DFT results

Calculations on Fe on Si's site in ZrSi2 [Cmcm] (the lowest of the inequivalent sites) with r2SCAN yield a partial charge on iron from Bader analysis of -0.13 e, a Fe site moment, m(Fe) of 2.76 Bohr magnetons, a relaxation volume of 0.6 Å^3, a nearest Fe–Si separation of 2.51 Å and a nearest Fe–Zr separation of 2.71 Å.
With r2SCAN, we obtain for Fe migration by the vacancy mechanism in Ti2CN [I41/amd] (an ordered alloy, on Ti's site, paired with a vacancy of Ti) a Q_Bader(Fe), lowest-energy state of 1.21 e, a magnetic moment of Fe in the lowest-energy state of 2.91 Bohr magnetons, a defect relaxation volume in the ground state of -2.7 Å^3, a d_min(Fe-C) in the lowest-energy configuration of 1.96 Å and a d_min(Fe-N) in the lowest-energy configuration of 2.20 Å.